Relaxed structures from a DFT study of interstitial H near the interface of amorphous Al2O3 on bixbyite In2O3(001)

They can include metastable forms and reference structures, such as a clean host or a free molecule. Learned potentials proposed many of the starting structures, and made any amorphous part.

A periodic cell (Al44HIn48O138, net moment 1 μB), relaxed in r2SCAN:
231
Lattice="10.1571 0 0 0 10.1571 0 0 0 26.5713" pbc="T T T"
O 6.498 4.063 0.094
O 1.957 4.521 0.265
O 3.88 9.485 0.325
In 2.675 7.785 0.954
In 7.873 2.712 1.11
In 0.084 4.972 1.086
In 7.605 7.77 1.145
In 0.21 9.847 1.065
In 5.288 0.581 1.242
In 2.705 2.797 1.239
In 5.352 5.448 1.259
O 9.31 1.258 2.075
O 1.203 6.453 2.126
O 6.308 9.108 2.125
O 4.208 4.038 2.217
O 4.009 6.802 2.324
O 1.722 9.181 2.398
O 3.664 1.344 2.534
O 8.739 4.145 2.469
O 6.8 6.348 2.515
O 9.079 8.673 2.456
O 6.506 1.753 2.606
O 1.368 3.648 2.673
In 7.825 0.133 3.32
In 2.662 5.254 3.313
In 0.482 7.768 3.647
In 9.98 2.677 3.679
In 5.522 7.765 3.669
In 4.922 2.682 3.76
In 2.67 0.157 3.987
In 7.794 5.227 4.057
O 1.355 1.703 4.822
O 6.451 3.676 4.821
O 9.111 6.811 4.792
O 4.005 8.727 4.753
O 6.797 9.193 4.847
O 8.75 1.268 4.861
O 3.661 4.139 4.898
O 1.732 6.358 4.872
O 9.213 4.029 5.25
O 6.323 6.438 5.229
O 1.255 9.109 5.201
O 4.108 1.334 5.269
In 0.162 0.491 6.218
In 2.692 2.7 6.217
In 7.785 2.69 6.225
In 5.227 4.895 6.234
In 0.165 5.581 6.212
In 2.678 7.775 6.21
In 7.763 7.777 6.202
In 5.237 9.964 6.204
O 6.348 1.352 7.186
O 1.27 4.04 7.201
O 4.105 6.433 7.188
O 9.196 9.113 7.181
O 8.742 6.354 7.546
O 3.655 9.198 7.547
O 1.73 1.271 7.58
O 9.122 1.72 7.641
O 6.802 4.114 7.554
O 1.349 6.812 7.645
O 6.425 8.742 7.623
O 4.029 3.649 7.673
In 7.768 0.153 8.402
In 2.686 5.23 8.418
In 4.878 7.781 8.736
In 9.963 7.777 8.75
In 0.512 2.689 8.754
In 5.576 2.679 8.764
In 2.698 0.156 9.101
In 7.783 5.233 9.072
O 6.426 6.811 9.838
O 9.128 3.653 9.865
O 3.637 6.367 9.947
O 1.34 8.75 9.897
O 6.801 1.247 9.959
O 4.034 1.712 9.951
O 1.732 4.112 9.991
O 8.738 9.206 9.957
O 6.383 4.034 10.294
O 9.204 6.427 10.331
O 4.115 9.129 10.338
O 1.268 1.349 10.361
In 5.236 5.558 11.218
In 5.214 0.505 11.335
In 2.688 2.655 11.343
In 7.803 2.692 11.26
In 0.152 4.867 11.281
In 2.68 7.801 11.281
In 7.752 7.773 11.262
In 0.149 9.98 11.309
O 4.153 4.001 12.179
O 1.229 6.414 12.344
O 6.31 9.102 12.307
O 9.217 1.367 12.379
O 6.45 1.795 12.647
O 8.776 4.097 12.644
O 6.806 6.321 12.584
O 4.011 6.81 12.64
O 9.099 8.765 12.681
O 1.712 9.173 12.703
O 1.375 3.631 12.762
O 3.641 1.284 12.904
In 7.726 0.14 13.407
In 2.722 5.244 13.369
In 4.93 2.746 13.844
In 5.524 7.622 13.809
In 0.437 7.733 13.808
In 10.021 2.718 13.909
In 7.881 5.283 14.129
In 2.632 0.034 14.336
O 3.817 4.269 14.83
O 8.896 6.993 14.839
O 4.241 8.971 14.93
O 6.915 8.983 15.023
O 1.103 1.42 15.125
O 6.675 3.6 15.074
O 8.688 1.108 15.197
O 5.841 1.25 15.21
O 2.114 6.319 15.242
O 6.14 6.187 15.269
O 9.283 4.106 15.371
O 1.131 8.913 15.48
Al 7.288 2.064 15.764
Al 5.502 9.817 15.781
Al 8.024 8.011 15.985
Al 10.143 0.171 16.105
Al 6.003 4.767 16.258
Al 3.025 4.964 16.28
O 3.282 1.23 16.398
O 1.553 3.919 16.409
Al 10.151 4.787 16.733
Al 1.642 7.321 16.68
Al 1.802 2.164 16.771
O 9.129 9.058 16.923
H 3.765 0.813 17.125
O 4.605 4.138 17.137
O 0.062 6.522 17.189
O 7.445 4.876 17.398
O 7.067 7.598 17.392
O 7.285 2.067 17.532
O 5.581 9.856 17.521
O 0.561 1.105 17.559
O 2.811 6.142 17.647
O 1.429 8.509 18.051
O 9.728 3.95 18.334
Al 7.968 3.459 18.427
Al 7.58 6.302 18.434
Al 9.836 8.147 18.389
O 2.394 2.828 18.477
Al 4.128 3.231 18.562
Al 5.832 8.274 18.614
Al 6.471 0.821 18.687
O 4.113 8.013 18.988
Al 0.711 0.722 19.296
O 4.94 1.785 19.31
Al 1.051 3.625 19.386
Al 3.299 6.219 19.415
O 6.186 6.598 19.41
Al 2.572 8.731 19.376
O 8.888 6.955 19.471
O 6.759 9.428 19.608
O 9.694 9.552 19.619
O 6.887 3.921 19.715
O 4.247 4.574 19.677
O 2.423 0.292 19.75
O 7.673 1.464 20.001
O 0.274 2.215 20.19
O 1.837 4.927 20.251
O 2.082 7.349 20.328
Al 5.919 5.335 20.616
Al 8.189 9.859 20.666
Al 3.916 1.029 20.765
Al 6.498 2.587 20.923
O 4.278 6.281 21.224
Al 8.557 6.803 21.28
Al 3.695 4.253 21.445
O 3.092 2.496 21.505
Al 9.281 2.291 21.609
O 5.528 1.249 21.711
O 7.3 5.687 21.731
Al 1.645 6.186 21.668
O 5.446 3.956 21.795
O 7.871 8.391 21.796
O 3.719 9.518 21.755
O 9.145 0.557 22.016
O 10.036 6.135 22.024
O 7.765 2.971 22.099
Al 3.978 7.74 22.202
O 0.154 3.418 22.524
O 2.492 4.694 22.689
Al 1.832 2.875 22.828
O 1.474 0.989 22.918
O 2.392 7.374 22.873
Al 6.932 4.253 23.096
Al 2.917 0.015 23.193
Al 10.15 0.089 23.398
Al 9.944 4.975 23.429
Al 6.931 8.313 23.354
Al 5.722 1.206 23.468
O 5.208 7.771 23.489
O 0.098 8.586 23.942
O 6.897 10.047 23.969
O 4.098 0.945 24.098
O 6.158 2.752 24.148
O 8.416 4.681 24.176
O 6.114 5.422 24.153
O 7.943 7.384 24.429
O 1.674 3.157 24.601
O 0.858 5.881 24.564
Al 1.749 7.728 24.557
O 2.484 9.379 24.65
O 9.491 1.081 24.768
Al 4.824 6.376 24.895
Al 2.332 4.886 25.161
O 4.112 4.601 25.295
Al 7.47 5.803 25.279
Al 7.924 0.379 25.371
O 3.131 6.827 25.445
Al 9.437 7.79 25.393
Al 0.475 2.268 25.577
Al 5.273 3.286 25.575
Al 3.23 0.496 25.745
O 6.016 6.752 26.282
O 0.875 8.086 26.308
O 8.604 9.171 26.295
O 4.224 2.024 26.418
O 1.597 1.184 26.52
O 6.933 1.208 26.496
O 9.588 3.249 26.542
O 8.788 6.358 26.536

A periodic cell (Al44HIn48O138, charge -1), relaxed in r2SCAN:
231
Lattice="10.1571 0 0 0 10.1571 0 0 0 26.5713" pbc="T T T"
O 6.504 4.073 0.077
O 1.952 4.513 0.256
O 3.882 9.481 0.317
In 2.672 7.783 0.96
In 7.872 2.713 1.112
In 0.086 4.968 1.097
In 0.21 9.848 1.07
In 5.286 0.578 1.245
In 2.706 2.797 1.244
In 7.611 7.769 1.153
In 5.357 5.449 1.268
O 9.308 1.26 2.068
O 1.206 6.456 2.122
O 6.308 9.107 2.121
O 4.211 4.035 2.211
O 4.011 6.801 2.32
O 1.726 9.182 2.391
O 3.663 1.342 2.528
O 8.736 4.146 2.466
O 6.805 6.348 2.514
O 9.082 8.674 2.453
O 6.506 1.756 2.599
O 1.364 3.655 2.668
In 7.825 0.134 3.326
In 2.667 5.256 3.321
In 9.982 2.678 3.684
In 0.482 7.768 3.653
In 5.522 7.766 3.677
In 4.925 2.681 3.764
In 2.672 0.157 3.991
In 7.795 5.227 4.064
O 1.358 1.704 4.818
O 6.454 3.675 4.821
O 9.11 6.812 4.79
O 4.002 8.729 4.751
O 6.795 9.194 4.846
O 8.752 1.269 4.86
O 3.663 4.139 4.895
O 1.731 6.359 4.872
O 9.216 4.029 5.247
O 6.324 6.438 5.227
O 1.254 9.11 5.198
O 4.11 1.335 5.266
In 0.163 0.49 6.223
In 2.693 2.7 6.221
In 7.786 2.691 6.231
In 5.228 4.897 6.239
In 0.166 5.58 6.218
In 2.678 7.777 6.215
In 7.765 7.778 6.207
In 5.237 9.967 6.21
O 6.347 1.354 7.191
O 1.271 4.039 7.205
O 4.106 6.435 7.19
O 9.198 9.112 7.186
O 8.744 6.353 7.547
O 3.656 9.201 7.549
O 1.73 1.271 7.579
O 9.121 1.721 7.643
O 6.802 4.116 7.556
O 1.351 6.813 7.648
O 6.427 8.743 7.625
O 4.029 3.65 7.674
In 7.769 0.154 8.407
In 2.687 5.23 8.424
In 4.88 7.782 8.739
In 0.512 2.689 8.757
In 5.574 2.68 8.768
In 9.966 7.778 8.754
In 2.699 0.158 9.103
In 7.785 5.233 9.075
O 6.428 6.809 9.844
O 9.13 3.656 9.871
O 1.341 8.752 9.903
O 6.803 1.246 9.969
O 4.035 1.713 9.958
O 1.734 4.114 10
O 3.64 6.365 9.954
O 8.738 9.208 9.965
O 6.385 4.032 10.302
O 9.205 6.43 10.337
O 4.116 9.128 10.342
O 1.268 1.352 10.364
In 5.239 5.558 11.221
In 5.217 0.504 11.336
In 2.688 2.657 11.347
In 7.806 2.692 11.265
In 0.155 4.872 11.284
In 2.679 7.801 11.283
In 7.75 7.774 11.264
In 0.148 9.984 11.309
O 4.156 4.002 12.191
O 6.306 9.101 12.321
O 9.224 1.368 12.392
O 1.229 6.415 12.357
O 6.806 6.322 12.596
O 4.01 6.814 12.65
O 6.456 1.795 12.663
O 8.782 4.098 12.655
O 9.094 8.766 12.692
O 1.708 9.175 12.711
O 1.385 3.632 12.78
O 3.643 1.287 12.916
In 7.73 0.141 13.408
In 2.727 5.247 13.373
In 4.934 2.751 13.842
In 5.522 7.628 13.814
In 0.431 7.737 13.809
In 10.025 2.721 13.913
In 7.888 5.288 14.133
In 2.63 0.034 14.332
O 3.841 4.294 14.845
O 8.897 6.996 14.861
O 4.232 8.971 14.952
O 6.908 8.996 15.037
O 1.108 1.421 15.142
O 6.683 3.604 15.083
O 8.689 1.107 15.214
O 5.83 1.262 15.235
O 6.146 6.201 15.284
O 2.113 6.317 15.258
O 9.292 4.112 15.384
O 1.131 8.911 15.494
Al 7.288 2.064 15.77
Al 5.491 9.826 15.793
Al 8.015 8.018 15.991
Al 10.141 0.172 16.111
Al 5.992 4.77 16.252
Al 3.029 4.976 16.288
O 3.286 1.234 16.432
O 1.563 3.922 16.427
Al 0.005 4.796 16.738
Al 1.645 7.336 16.679
Al 1.801 2.163 16.779
O 9.128 9.058 16.934
H 3.75 0.81 17.166
O 4.606 4.14 17.151
O 0.072 6.528 17.209
O 7.436 4.882 17.403
O 7.064 7.608 17.405
O 7.289 2.067 17.543
O 5.579 9.858 17.535
O 0.556 1.108 17.57
O 2.819 6.153 17.657
O 1.429 8.518 18.061
O 9.727 3.957 18.34
Al 7.966 3.47 18.422
Al 7.573 6.306 18.436
Al 9.837 8.142 18.391
O 2.391 2.824 18.493
Al 4.124 3.228 18.566
Al 5.828 8.279 18.621
Al 6.475 0.821 18.693
O 4.112 8.022 19.006
Al 0.707 0.72 19.301
O 4.941 1.786 19.32
Al 1.046 3.623 19.391
Al 3.301 6.223 19.422
O 6.177 6.596 19.413
Al 2.568 8.732 19.388
O 8.881 6.954 19.476
O 6.758 9.427 19.617
O 9.694 9.547 19.628
O 6.885 3.916 19.717
O 4.245 4.572 19.682
O 2.42 0.294 19.759
O 7.673 1.457 20.015
O 0.268 2.212 20.193
O 1.833 4.924 20.258
O 2.075 7.347 20.331
Al 5.915 5.328 20.614
Al 8.188 9.855 20.673
Al 3.913 1.029 20.77
Al 6.492 2.583 20.925
O 4.272 6.279 21.227
Al 8.551 6.799 21.283
Al 3.689 4.253 21.446
O 3.088 2.496 21.508
Al 9.271 2.287 21.607
O 5.523 1.246 21.716
O 7.295 5.682 21.728
Al 1.639 6.183 21.673
O 5.44 3.953 21.795
O 7.867 8.387 21.8
O 3.714 9.515 21.755
O 9.142 0.554 22.021
O 10.03 6.13 22.025
O 7.758 2.969 22.101
Al 3.974 7.739 22.205
O 0.147 3.415 22.52
O 2.487 4.693 22.69
Al 1.825 2.872 22.826
O 1.471 0.985 22.913
O 2.385 7.375 22.874
Al 6.925 4.25 23.098
Al 2.912 0.012 23.194
Al 10.148 0.087 23.402
Al 9.936 4.97 23.43
Al 6.928 8.31 23.359
Al 5.719 1.203 23.472
O 5.204 7.774 23.487
O 0.091 8.582 23.938
O 6.896 10.046 23.969
O 4.094 0.941 24.096
O 6.151 2.752 24.144
O 6.109 5.425 24.145
O 8.408 4.676 24.175
O 7.939 7.376 24.427
O 1.669 3.153 24.595
O 0.853 5.875 24.557
Al 1.743 7.725 24.561
O 2.477 9.378 24.649
O 9.49 1.082 24.767
Al 4.819 6.368 24.897
Al 2.329 4.885 25.157
O 4.108 4.593 25.281
Al 7.46 5.795 25.288
Al 7.923 0.379 25.373
O 3.126 6.818 25.436
Al 9.43 7.786 25.394
Al 0.475 2.269 25.581
Al 5.271 3.284 25.577
Al 3.227 0.496 25.747
O 6.008 6.748 26.276
O 0.872 8.077 26.299
O 8.601 9.17 26.29
O 4.223 2.023 26.413
O 1.598 1.183 26.514
O 6.927 1.216 26.486
O 9.585 3.252 26.536
O 8.784 6.357 26.533

A periodic cell (Al44HIn48O138, charge -1), relaxed in r2SCAN:
231
Lattice="10.1571 0 0 0 10.1571 0 0 0 26.5713" pbc="T T T"
O 6.546 4 0.127
O 1.939 4.516 0.183
O 3.857 9.407 0.325
In 2.638 7.705 0.906
In 0.079 4.932 1.012
In 7.868 2.657 1.137
In 7.573 7.699 1.128
In 0.193 9.776 1.062
In 5.255 0.523 1.247
In 2.699 2.79 1.171
In 5.277 5.382 1.163
O 9.3 1.197 2.093
O 1.173 6.395 2.119
O 6.292 9.056 2.123
O 4.188 3.993 2.219
O 3.976 6.75 2.292
O 1.707 9.115 2.4
O 3.639 1.311 2.525
O 8.753 4.111 2.47
O 6.744 6.277 2.488
O 9.053 8.609 2.456
O 6.486 1.695 2.626
O 1.369 3.598 2.638
In 7.815 0.083 3.316
In 2.642 5.207 3.291
In 0.476 7.723 3.635
In 5.5 7.707 3.639
In 4.902 2.648 3.746
In 9.98 2.648 3.662
In 2.655 0.122 3.966
In 7.781 5.195 4.029
O 4.001 8.69 4.732
O 1.349 1.68 4.817
O 6.439 3.646 4.814
O 9.1 6.776 4.783
O 6.784 9.152 4.837
O 8.741 1.241 4.856
O 3.651 4.113 4.894
O 1.729 6.326 4.862
O 9.208 4.004 5.243
O 6.319 6.408 5.217
O 1.251 9.082 5.195
O 4.095 1.301 5.261
In 0.159 0.474 6.211
In 2.692 2.678 6.216
In 7.782 2.67 6.217
In 5.226 4.869 6.229
In 0.16 5.555 6.208
In 2.678 7.75 6.2
In 7.758 7.751 6.195
In 5.235 9.94 6.19
O 6.342 1.339 7.171
O 1.277 4.025 7.196
O 4.109 6.417 7.178
O 9.188 9.096 7.152
O 6.813 4.105 7.549
O 8.743 6.338 7.534
O 3.653 9.182 7.524
O 1.73 1.256 7.569
O 9.129 1.71 7.63
O 1.349 6.79 7.628
O 6.422 8.732 7.607
O 4.038 3.637 7.662
In 7.762 0.151 8.396
In 2.699 5.221 8.428
In 4.88 7.775 8.74
In 9.973 7.771 8.743
In 0.517 2.681 8.761
In 5.594 2.692 8.782
In 2.711 0.156 9.097
In 7.791 5.229 9.085
O 6.443 6.814 9.811
O 6.822 1.28 9.942
O 4.039 1.728 9.927
O 9.138 3.647 9.866
O 3.662 6.366 9.945
O 1.363 8.743 9.861
O 8.759 9.207 9.905
O 1.735 4.107 9.977
O 1.283 1.351 10.341
O 6.396 4.058 10.305
O 9.226 6.416 10.305
O 4.122 9.147 10.301
In 5.21 0.537 11.349
In 7.819 2.711 11.297
In 0.164 4.861 11.306
In 5.287 5.61 11.289
In 2.718 7.808 11.284
In 7.762 7.786 11.252
In 0.16 9.984 11.289
In 2.701 2.673 11.361
O 4.166 4.038 12.169
O 6.352 9.151 12.183
O 1.267 6.419 12.306
O 9.249 1.376 12.379
O 6.456 1.822 12.648
O 6.858 6.369 12.579
O 9.144 8.745 12.596
O 1.714 9.168 12.636
O 8.794 4.109 12.659
O 4.074 6.885 12.664
O 3.63 1.313 12.839
O 1.387 3.654 12.762
In 7.752 0.151 13.395
In 2.764 5.295 13.383
In 0.412 7.702 13.781
In 4.936 2.768 13.866
In 5.587 7.811 13.909
In 10.058 2.742 13.993
In 7.911 5.316 14.161
In 2.585 10.128 14.277
O 3.845 4.31 14.827
O 7.112 9.002 14.826
O 8.957 6.976 14.895
O 4.323 9.158 14.895
O 6.734 3.599 15.088
O 8.735 1.206 15.201
O 5.725 1.298 15.234
O 1.23 1.481 15.182
O 6.162 6.192 15.204
O 2.121 6.376 15.211
O 9.4 4.202 15.378
O 1.018 8.921 15.393
Al 7.227 2.001 15.784
Al 8.053 8.113 15.94
Al 0.034 0.228 16.131
Al 4.561 0.364 16.218
Al 6.039 4.805 16.232
Al 3.108 5.051 16.299
H 2.902 10.134 16.3
O 1.648 3.999 16.5
Al 1.666 7.393 16.652
Al 0.073 4.832 16.793
O 3.74 1.937 16.931
Al 1.964 2.23 16.888
O 9.129 9.132 16.949
O 4.653 4.385 17.188
O 0.132 6.57 17.249
O 7.049 7.65 17.316
O 7.496 4.915 17.357
O 5.583 9.989 17.543
O 0.64 1.151 17.575
O 7.319 2.098 17.551
O 2.936 6.321 17.59
O 1.411 8.613 17.98
Al 4.083 3.122 18.384
Al 7.996 3.522 18.405
O 9.753 4.024 18.412
Al 7.484 6.345 18.373
Al 9.832 8.177 18.364
Al 5.847 8.42 18.458
Al 6.501 0.863 18.709
O 2.298 2.908 18.66
O 4.169 8.186 18.964
O 5.979 6.522 19.231
Al 0.731 0.764 19.314
Al 3.718 6.373 19.273
Al 2.569 8.774 19.277
O 5.024 1.859 19.434
O 8.772 6.998 19.436
O 6.832 9.407 19.544
Al 1.008 3.648 19.558
O 4.165 4.54 19.649
O 6.903 3.929 19.694
O 9.733 9.555 19.651
O 2.428 0.298 19.777
O 7.67 1.442 20.041
O 2.122 7.291 20.112
O 0.206 2.201 20.25
Al 5.856 5.258 20.538
O 1.776 4.764 20.699
Al 8.193 9.875 20.655
Al 3.919 1.034 20.766
Al 6.432 2.56 20.878
O 4.317 6.322 21.161
Al 8.445 6.828 21.229
O 3.056 2.425 21.547
Al 3.581 4.225 21.451
Al 1.498 6.365 21.453
O 5.524 1.196 21.75
Al 9.255 2.283 21.669
O 7.199 5.716 21.674
O 5.4 3.927 21.756
O 7.814 8.41 21.796
O 3.71 9.472 21.765
O 9.945 6.186 21.957
O 9.102 0.544 22.065
O 7.728 2.987 22.073
Al 3.974 7.712 22.183
O 0.184 3.386 22.607
O 2.333 7.305 22.754
Al 1.884 2.8 22.928
O 1.446 0.921 22.95
Al 6.858 4.245 23.036
O 2.814 4.441 23.099
Al 2.904 10.129 23.181
Al 6.89 8.303 23.346
Al 10.124 0.039 23.405
Al 9.912 4.981 23.36
Al 5.689 1.177 23.484
O 5.175 7.741 23.504
O 0.081 8.526 23.93
O 6.852 10.011 24.008
O 4.067 0.89 24.125
O 8.379 4.691 24.107
O 6.064 5.381 24.147
O 6.129 2.721 24.16
O 7.911 7.37 24.416
O 0.855 5.829 24.489
Al 1.722 7.629 24.481
O 2.479 9.28 24.618
O 1.689 2.978 24.705
O 9.46 0.996 24.803
Al 4.822 6.37 24.894
Al 2.406 4.758 25.01
Al 7.456 5.777 25.231
O 3.12 6.77 25.35
Al 7.888 0.318 25.391
Al 9.417 7.746 25.377
Al 0.442 2.162 25.611
Al 5.312 3.221 25.626
O 4.197 4.599 25.587
Al 3.198 0.407 25.736
O 6.03 6.74 26.271
O 0.854 8.02 26.298
O 8.583 9.11 26.311
O 4.22 1.95 26.433
O 6.913 1.154 26.526
O 8.777 6.306 26.504
O 1.566 1.072 26.562
O 9.569 3.17 26.558

A periodic cell (Al44HIn48O138, charge -1), relaxed in r2SCAN:
231
Lattice="10.1571 0 0 0 10.1571 0 0 0 26.5713" pbc="T T T"
O 9.584 3.165 -0.002
O 6.55 3.989 0.145
O 1.954 4.518 0.193
O 3.869 9.408 0.339
In 2.647 7.709 0.917
In 0.091 4.93 1.024
In 7.878 2.653 1.146
In 7.585 7.705 1.135
In 0.202 9.783 1.069
In 2.706 2.793 1.182
In 5.294 5.384 1.178
In 5.264 0.527 1.259
O 9.308 1.201 2.104
O 1.178 6.403 2.126
O 6.302 9.061 2.129
O 4.191 4 2.225
O 3.985 6.755 2.299
O 1.712 9.123 2.407
O 3.642 1.318 2.531
O 8.753 4.118 2.477
O 6.751 6.288 2.496
O 9.059 8.618 2.461
O 6.489 1.701 2.634
O 1.369 3.607 2.642
In 7.82 0.09 3.327
In 2.642 5.218 3.3
In 0.476 7.733 3.644
In 5.498 7.722 3.647
In 9.977 2.664 3.672
In 4.902 2.658 3.756
In 2.647 0.138 3.975
In 7.779 5.209 4.038
O 3.994 8.707 4.737
O 1.343 1.698 4.824
O 6.431 3.666 4.818
O 9.092 6.796 4.793
O 6.775 9.169 4.845
O 8.735 1.26 4.864
O 3.646 4.128 4.899
O 1.725 6.342 4.869
O 6.311 6.425 5.222
O 1.239 9.102 5.2
O 4.083 1.32 5.269
O 9.201 4.023 5.251
In 0.147 0.495 6.222
In 2.678 2.7 6.226
In 7.769 2.692 6.225
In 5.213 4.893 6.235
In 0.146 5.58 6.218
In 2.667 7.775 6.208
In 7.743 7.771 6.206
In 5.221 9.957 6.199
O 6.326 1.362 7.17
O 1.263 4.05 7.201
O 4.098 6.444 7.186
O 9.169 9.121 7.161
O 8.726 6.363 7.546
O 3.633 9.212 7.533
O 1.708 1.286 7.574
O 9.109 1.735 7.639
O 6.797 4.129 7.553
O 1.329 6.82 7.631
O 6.403 8.751 7.617
O 4.02 3.668 7.665
In 7.74 0.176 8.405
In 2.681 5.257 8.431
In 0.487 2.718 8.769
In 5.571 2.713 8.78
In 4.854 7.808 8.758
In 9.952 7.801 8.752
In 2.677 0.187 9.107
In 7.765 5.259 9.096
O 6.418 6.841 9.828
O 6.788 1.305 9.94
O 4.007 1.761 9.919
O 9.113 3.69 9.876
O 1.331 8.777 9.864
O 8.732 9.235 9.918
O 1.701 4.162 9.977
O 3.626 6.408 9.954
O 1.246 1.396 10.344
O 6.361 4.085 10.305
O 9.201 6.457 10.319
O 4.086 9.177 10.313
In 2.674 2.74 11.342
In 7.782 2.739 11.29
In 0.144 4.923 11.324
In 5.25 5.636 11.29
In 7.74 7.819 11.271
In 2.672 7.851 11.311
In 0.117 10.027 11.303
In 5.167 0.561 11.353
O 4.132 4.087 12.187
O 6.319 9.172 12.182
O 9.183 1.415 12.373
O 1.229 6.477 12.375
O 6.41 1.842 12.637
O 6.817 6.401 12.602
O 9.097 8.792 12.637
O 1.673 9.241 12.619
O 8.746 4.164 12.652
O 4.033 6.9 12.665
O 3.583 1.401 12.8
O 1.361 3.716 12.762
In 7.683 0.171 13.42
In 2.743 5.326 13.44
In 0.401 7.794 13.844
In 4.914 2.772 13.864
In 9.976 2.818 13.943
In 5.527 7.799 13.888
In 2.492 0.173 14.247
In 7.89 5.371 14.182
O 4.275 9.329 14.603
O 3.916 4.34 14.856
O 8.92 7.039 14.916
O 6.981 9.016 14.871
O 1.04 1.557 15.102
O 6.764 3.626 15.065
O 8.661 1.187 15.192
O 5.765 1.347 15.245
O 6.107 6.202 15.249
O 2.179 6.33 15.296
O 9.41 4.288 15.37
O 1.027 9.099 15.354
Al 7.239 2.052 15.797
Al 4.709 0.159 16.018
Al 7.985 8.139 15.952
Al 10.099 0.257 16.091
Al 5.998 4.761 16.218
O 3.299 1.206 16.252
Al 3.115 4.992 16.337
O 1.664 3.945 16.463
H 3.372 8.45 16.58
Al 1.897 2.154 16.749
Al 2.016 7.5 16.732
Al 0.154 4.906 16.754
O 9.106 9.117 16.932
O 4.673 4.074 17.167
O 0.287 6.616 17.252
O 7.001 7.653 17.337
O 7.453 4.915 17.366
O 0.592 1.149 17.541
O 5.612 10.009 17.495
O 7.362 2.118 17.561
O 3.07 6.159 17.714
O 1.415 8.652 18.079
Al 9.872 8.118 18.303
Al 8.045 3.551 18.396
O 9.814 4.034 18.367
Al 7.435 6.342 18.378
Al 5.831 8.471 18.444
O 2.434 2.812 18.526
Al 4.157 3.219 18.604
Al 6.539 0.878 18.686
O 4.222 8.221 19.091
O 5.934 6.464 19.249
Al 0.733 0.681 19.26
Al 2.598 8.768 19.341
O 5.019 1.822 19.395
Al 3.837 6.399 19.351
O 8.76 6.959 19.407
Al 1.101 3.591 19.463
O 6.827 9.428 19.536
O 9.711 9.515 19.632
O 6.944 3.908 19.714
O 4.234 4.543 19.748
O 2.438 0.299 19.813
O 7.703 1.436 20.045
O 0.274 2.171 20.188
O 2.209 7.259 20.156
O 1.825 4.706 20.647
Al 5.923 5.243 20.605
Al 8.212 9.856 20.642
Al 3.938 1.005 20.78
Al 6.509 2.545 20.915
O 4.378 6.292 21.245
Al 8.498 6.816 21.213
Al 3.643 4.22 21.517
Al 1.553 6.3 21.452
Al 9.316 2.268 21.618
O 3.108 2.422 21.56
O 5.557 1.192 21.743
O 7.266 5.705 21.698
O 5.465 3.901 21.803
O 7.838 8.393 21.782
O 3.736 9.469 21.791
O 9.994 6.163 21.944
O 9.147 0.533 22.04
O 7.795 2.965 22.096
Al 3.993 7.706 22.214
O 0.218 3.381 22.577
O 2.355 7.283 22.767
Al 1.901 2.795 22.926
O 1.471 0.924 22.96
Al 6.913 4.207 23.081
O 2.814 4.453 23.099
Al 2.923 10.131 23.198
Al 6.921 8.289 23.342
Al 10.142 0.04 23.401
Al 9.941 4.968 23.356
Al 5.713 1.163 23.485
O 5.204 7.737 23.526
O 0.103 8.529 23.934
O 6.88 10.002 24
O 4.091 0.892 24.133
O 8.419 4.675 24.131
O 6.165 2.702 24.177
O 6.101 5.367 24.158
O 7.941 7.362 24.416
O 0.869 5.826 24.496
Al 1.743 7.623 24.484
O 2.505 9.275 24.628
O 1.695 2.989 24.702
O 9.474 0.998 24.798
Al 4.848 6.355 24.9
Al 2.417 4.767 25.026
Al 7.487 5.779 25.24
Al 7.905 0.318 25.392
O 3.14 6.76 25.357
Al 9.442 7.747 25.383
Al 0.453 2.164 25.611
Al 5.327 3.211 25.635
O 4.211 4.586 25.57
Al 3.214 0.406 25.748
O 6.051 6.731 26.278
O 0.874 8.021 26.302
O 8.601 9.11 26.312
O 4.229 1.947 26.441
O 6.927 1.147 26.532
O 8.796 6.309 26.516
O 1.578 1.074 26.561
